Zn$_{2}$PBr (R3m), atomically thin sheet, 1-layer-thick film
functional: PET-OMat-S+D3(BJ) (machine-learned potential)
energy of formation: -0.36 eV/atom

Sn$_{2}$GeSSe$_{5}$ (Cm)
functional: DFT (r2SCAN)
remark: doubtful: it includes the strain energy of another functional's geometry
energy of formation: -0.33 eV/atom

Ge3Sn3N8 (Pm)
functional: PET-MAD-S 1.6 (machine-learned potential)
energy of formation: 0.06 eV/atom

Ge$_{3}$C(11-20) (P-6m2), film thickness 5.4 Å
functional: MACE-MPA-0 (machine-learned potential)
surface energy: 0.37 J/m2